DFT results

r2SCAN+D3 predicts that the lithium platinum boride Li2Pt3B [P4_332, no. 212] has an enthalpy of formation of -0.61 eV atom⁻¹.